Crystal; Symmetry; Case; Method; Remark; Change in relaxed work of separation per Si atom (bulk-to-surface segregation energy, negative if embrittling) [eV]; Relative change in relaxed cleavage energy compared with the pristine crystal [%]
Rh; Fm-3m; decohesion at a (111) layer of silicon atoms substituting for rhodium, 4.0 Si per nm² or 1 per 4 primitive cells of the plane, neutral cell, cut between atomic planes 2.19 Å apart; RPBE on rescaled r2SCAN geometries; the same calculation in r2SCAN missed its lab check; -0.39; -6.7